{"compound": "bare hexagonal La2O3(0001)", "system": "O atom (bonded to C; O-C 1.15 Å) of intact adsorbed Mo(CO)6, coverage 0.83 per nm²", "method": "r²SCAN ΔSCF on r²SCAN+rVV10 geometries", "remark": "its lab check passed, but had no case like this; the substrate's O line converged slowly; a bond of the surface opens", "initial-state O 1s chemical shift referenced to the substrate signal [eV]": 3.25}
{"compound": "Si(001) with an overlayer of HfO2", "system": "O atom (bonded to 2 Hf at 1.90 to 2.03 Å with an angle of 127°; 4.1 Å from the defect's centre; 2.4 Å into the amorphous HfO2 from the interface) at an O vacancy (charge +1; spin moment 1 μB; 3.2 Å into the amorphous HfO2 from the interface) in a stack", "method": "PBEsol ΔSCF on HSE06 geometries", "remark": "atoms' shifts narrowly missed their lab check; one small model of the interface; not converged with the cell's size", "initial-state contribution to the O 1s core-level shift relative to the mean line position inside defect-free amorphous HfO2 [eV]": 0.41}